First-principles data

We ran DFT (r2SCAN) on Ba3O9Y4 (space group R32) and found that its bulk modulus is 109 GPa.